Compound; Theory; Remark; Result
gas-phase ligand exchange Mo((CH3)3CN)2Cl2 + BH3 → MoH((CH3)3CN)2Cl + BH2Cl; PW6B95-D3(BJ)//ωB97X-D3(BJ); not checked against measurements; ΔrH(298 K) 25.7 kJ/mol
gas-phase protolysis MnCp2 + HBr → MnCpBr + CpH; PBE0-D3(BJ)//ωB97X-D3(BJ); "the same calculation in ωB97M-V missed its lab check on transition metals' reaction enthalpies; a ground state's spin is unsure"; ΔrH(298 K) -67.3 kJ/mol
gas-phase H2O activation by Mo(C6H6)(CO)2 through oxidative addition to yield MoH(C6H6)(OH)(CO)2; ωB97M-V//ωB97X-D3(BJ); "this method missed its lab check on transition metals' reaction enthalpies; the path may end in a higher isomer of the product"; "ΔrH(298 K) -55.8 kJ/mol; Gibbs free energy of reaction at 100 °C and 1 bar -1.9 kJ/mol; Gibbs free energy of reaction at 200 °C and 1 bar 12.6 kJ/mol; Gibbs free energy of reaction at 300 °C and 1 bar 26.8 kJ/mol; Gibbs free energy of reaction at 400 °C and 1 bar 40.9 kJ/mol"
the gas-phase protolysis BBrF2 + HF → BF3 + HBr; CCSD(T)//ωB97X-D3(BJ); -; ΔrH(298 K) -78.5 kJ/mol
the gas-phase protolysis Si(OCH3)4 + HCOOH → Si(OCH3)3(OCHO) + CH3OH; CCSD(T)//ωB97X-D3(BJ); -; ΔrH(298 K) 14.5 kJ/mol
the gas-phase protolysis WHCp2Cl + HCl → WCp2Cl2 + H2; PW6B95-D3(BJ)//ωB97X-D3(BJ); the same calculation in ωB97M-V missed its lab check on transition metals' reaction enthalpies; ΔrH(298 K) -47.3 kJ/mol
gas-phase protolysis Ta((CH3)3CN)(N(CH3)2)3 + N2H4 → Ta((CH3)3CN)(N(CH3)2)2(NH2NH) + HN(CH3)2; ωB97M-V//ωB97X-D3(BJ); this method missed its lab check on transition metals' reaction enthalpies; "ΔrH(298 K) -25.2 kJ/mol; Gibbs free energy of reaction at 100 °C and 1 bar -28.7 kJ/mol; Gibbs free energy of reaction at 200 °C and 1 bar -30.0 kJ/mol; Gibbs free energy of reaction at 300 °C and 1 bar -31.5 kJ/mol; Gibbs free energy of reaction at 400 °C and 1 bar -33.0 kJ/mol"
the gas-phase abstraction HfI4 + GeH3 → HfI3 + GeH3I; r2SCAN-D4//ωB97X-D3(BJ); "the same calculation in ωB97M-V missed its lab check on transition metals' reaction enthalpies; strong spin-orbit coupling is left out"; ΔrH(298 K) 69.4 kJ/mol
gas-phase reaction Mo(N(CH3)2)4 + N2H4 → Mo(N(CH3)2)3(NH2NH) + HN(CH3)2; PBE0-D3(BJ)//ωB97X-D3(BJ); the same calculation in ωB97M-V missed its lab check on transition metals' reaction enthalpies; ΔrH(298 K) 4.0 kJ/mol
abstraction Si(CH3)4(g) + NH2(g) → Si(CH2)(CH3)3(g) + NH3(g); PBE0-D3(BJ)//ωB97X-D3(BJ); -; ΔrH(298 K) -23.2 kJ/mol
protolytic elimination of HF from Mo(OH)2F4 + H2O to form Mo(OH)3F3 in the gas phase; PW6B95-D3(BJ)//ωB97X-D3(BJ); the same calculation in ωB97M-V missed its lab check on transition metals' reaction enthalpies; ΔrH(298 K) 16.9 kJ/mol
protolytic elimination of CH4 from Si(CH3)3(NH2) + NH3 to form Si(CH3)2(NH2)2 in the gas phase; ωB97M-V//ωB97X-D3(BJ); -; "ΔrH(298 K) -67.2 kJ/mol; Gibbs free energy of reaction at 100 °C and 1 bar -62.9 kJ/mol; Gibbs free energy of reaction at 200 °C and 1 bar -61.9 kJ/mol; Gibbs free energy of reaction at 300 °C and 1 bar -60.8 kJ/mol; Gibbs free energy of reaction at 400 °C and 1 bar -59.8 kJ/mol"